Simulation summary

formula; symmetry; system; functional; remark; smallest-magnitude principal value of the ⁹¹Zr hyperfine tensor [MHz]; intermediate-magnitude principal value of the ⁹¹Zr hyperfine tensor [MHz]; ⁹¹Zr principal hyperfine coupling constant of largest magnitude [MHz]
monoclinic ZrO2; P21/c; C on O's site next to Ga on Zr's site, charge +2, spin 1/2, on the O site with 3 Zr at a mean 2.09 Å, about C1 symmetry, nucleus: Zr with 7 O at 2.05 to 2.30 Å, 3.47 Å from the atom with the most spin; HSE06; "the isotropic part is numerically unsure by about 3 MHz; the isotropic part lacks core polarization"; -11.1; -12.1; -16.1
HfZrO4; Pc; F on O's site next to Ga on Hf's site, polar orthorhombic phase, Hf and Zr in alternate (001) planes, charge -1, spin 1/2, on the O site with 2 Hf and 1 Zr at a mean 2.11 Å, about C1 symmetry, nucleus: Zr with 7 O at 2.01 to 2.30 Å, 3.45 Å from the atom with the most spin; HSE06; "this charge is never the stable one; the isotropic part is numerically unsure by about 3 MHz; the isotropic part lacks core polarization"; -1.48; -2.49; -4.40
monoclinic HfO2; P2_1/c, monoclinic; substitutional Zr on the Hf site next to substitutional N on the O site, charge +2, spin 1/2, on the O site with 3 Hf at a mean 2.08 Å, about C1 symmetry, nucleus: Zr with 6 O at 2.04 to 2.28 Å and 1 N at 2.15 Å, part of the defect, 2.15 Å from the atom with the most spin; HSE06; "the isotropic part is numerically unsure by about 3 MHz; the isotropic part lacks core polarization"; 2.08; 4.71; 5.60